Simulation summary

We ran optB88-vdW//rev-vdW-DF2 on the reaction MoO2I2* + B* → MoO2I* + BI* on Mo(321) precovered with 16.2 B per nm² (slab area 1.11 × 10⁻¹⁴ cm² per cell) (remark: the same calculation in rev-vdW-DF2 missed its lab check on clean surfaces' barriers; it may split as it lands; the search may have missed a lower arrangement of the layer) and found that its activation barrier from the separately adsorbed reactants is 0.62 eV.
We ran r2SCAN+rVV10//rev-vdW-DF2 on the reaction cod* + O* → cyclo[CH2CH2CHCHCH2CHCHCH]* + OH* on Ir(100) (cod: 1,5-cyclooctadiene) (remark: the same calculation in rev-vdW-DF2 missed its lab check) and found that its activation barrier from the separately adsorbed reactants is 0.99 eV.
When the reaction TiCp(NH)Cl3* + H* → TiCp(NH)Cl2* + HCl* on N/Ti-terminated TiN(100) is calculated with RPBE//rev-vdW-DF2 (remark: a reactant or product has no intact minimum), the activation barrier from the separately adsorbed reactants is 1.66 eV.
We ran rev-vdW-DF2 on *MoI4 + *SiI3 → *MoI3 + *SiI4 on Si-terminated Mo5Si3(110) (remark: this method missed its lab check; close to its periodic image, so may depend on the cell's size; the saddle is only one stage's, and another may be higher; a much lower path may exist; DFT didn't follow the whole path) and found that its activation barrier from the separately adsorbed reactants is 2.24 eV.
We ran RPBE//rev-vdW-DF2 on the reaction Zr(CH3)2Cp2* + H* → Zr(CH3)Cp2* + CH4* on Al-terminated D023-ZrAl3(110) (remark: the barrier may be far too high, as the path may not begin at the reactant's lowest pose) and found that its activation barrier from the separately adsorbed reactants is 1.12 eV.
We ran r2SCAN+rVV10//rev-vdW-DF2 on the reaction Si3H8* + Cl* → SiH3SiH2SiH2* + HCl* on Si-terminated HfSi(210) (axes b < c < a) (remark: the same calculation in rev-vdW-DF2 missed its lab check; an adsorbate has partly split; a reactant or product has no intact minimum) and found that its activation barrier from the separately adsorbed reactants is 2.09 eV.
When the reaction Ni(tmeda)Cl* + AlH(CH3)2Cl* → NiH(tmeda)Cl* + Al(CH3)2Cl* on Al-terminated Ni2Al3(10-11) (tmeda: tetramethylethylenediamine) is calculated with rev-vdW-DF2 (remark: this method missed its lab check; the barrier may be far too high, as the path may not begin at the reactant's lowest pose), the activation barrier from the separately adsorbed reactants is 0.98 eV.
When MoBr4* + Si* → MoBr3* + SiBr* on Si-terminated Mo3Si(110) with a Si precoverage of 17.7 per nm² (slab area 1.35 × 10⁻¹⁴ cm² per cell) is calculated with rev-vdW-DF2 (remark: this method missed its lab check on clean surfaces' barriers; the surface itself rearranges; the barrier may be too high, as the path starts above the reactants' lowest state; the search may have missed a lower arrangement of the layer; a lower path, on which other bonds change too, may exist; the barrier may be too low, as DFT didn't follow the whole path; DFT didn't follow the whole path), the activation barrier from the separately adsorbed reactants is 1.09 eV.
When the reaction MoH2Cp2* + H* → MoHCp2* + H2* on Mo/Si-terminated tetragonal MoSi2(110) is calculated with RPBE//rev-vdW-DF2, the activation barrier from the separately adsorbed reactants is 0.33 eV.
We ran optB88-vdW//rev-vdW-DF2 on the reaction Ru(CH2CHCHCH2)(PhEt)* + O* → Ru(PhEt)* + CH2CHCHCH2O* on Ru(10-15) precovered with 5.9 O per nm² (1.69 nm² cell, PhEt: ethylbenzene) (remark: the same calculation in rev-vdW-DF2 missed its lab check on clean surfaces' barriers; the layer rearranges into a higher form than its reference, and a lower one may exist; the search may have missed a lower arrangement of the layer; only an estimate, as no saddle converged) and found that its activation barrier from the separately adsorbed reactants is 0.42 eV.
When the surface reaction WO2Cl2(ads) + AlH2(ads) → AlH2Cl(ads) + WO2Cl(ads) on W(110) is calculated with optB88-vdW//rev-vdW-DF2 (remark: the same calculation in rev-vdW-DF2 missed its lab check; a pose with a barely broken bond is lower; an earlier saddle may be higher), the activation barrier from the separately adsorbed reactants is 0.16 eV.
We ran RPBE//rev-vdW-DF2 on the elementary step CHCHCH* + O* → CHCHC* + OH* on Rh(100) and found that its activation barrier from the separately adsorbed reactants is 0.80 eV.